According to LAK on r2SCAN geometries, an In atom (bonded to 6 O; 2.54 Å from the defect) at interstitial H (charge -1; as a hydroxyl; nearest metals Zn at 2.5 Å, In at 2.5 Å, In at 2.7 Å, Zn at 2.7 Å and Zn at 2.8 Å) in amorphous InGaZnO4 (cooled at 270 K/ps) (remark: such values missed their lab check, which had only other elements; a learned potential made the glass; the structure isn't a minimum in HSE06; it may ionize in a larger cell; metals trap two of the electrons, and in HSE06 such forms are almost never as stable as charge +1; includes a lasting rearrangement of the glass) has a C_Q (e²qQ/h) of ¹¹⁵In of -113 MHz.
According to r2SCAN with semicore states, an In atom (bonded to 6 O at 2.10 to 2.24 Å) in amorphous ternary oxide containing indium and gallium in a mole ratio of 3 to 1 (defect-free, quenched sample 3) (remark: such values missed their lab check, which had only other elements; a learned potential made the glass; the sign means little, as η is near 1) has a C_Q (e²qQ/h) of ¹¹⁵In of -137 MHz.
At the HSE06 on r2SCAN geometries level, an In atom (bonded to 5 O; 2.75 Å from the defect) at interstitial H (charge +1; as a hydroxyl; nearest metals In at 2.7 Å, In at 2.8 Å, In at 3.1 Å, In at 3.2 Å and In at 3.2 Å) in a-In₂O₃ (remark: such values missed their lab check, which had only other elements; a learned potential made the glass; includes a lasting rearrangement of the glass) shows a C_Q (e²qQ/h) of ¹¹⁵In of -217 MHz.
At the r²SCAN level, an In atom (bonded to 5 O at 2.11 to 2.29 Å) in amorphous In-Ga-Zn-O (In:Ga:Zn = 3:1:2) (defect-free, quenched sample 3) (remark: such values missed their lab check, which had only other elements; a learned potential made the glass) shows a C_Q (e²qQ/h) of ¹¹⁵In of 148 MHz and a ηQ of 0.22.
According to LAK on r2SCAN geometries, an In atom (bonded to 5 O; 3.52 Å from the defect) at an O vacancy holding two H (charge 0; as two H on metals; the missing O was bonded to 4 In; nearest metals In at 1.9 Å, In at 2.4 Å, In at 2.6 Å, In at 3.5 Å and In at 3.6 Å) in amorphous In-Ga-Zn oxide (In:Ga:Zn = 2:1:1) (remark: such values missed their lab check, which had only other elements; a learned potential made the glass; includes a lasting rearrangement of the glass) has a C_Q (e²qQ/h) of ¹¹⁵In of 181 MHz.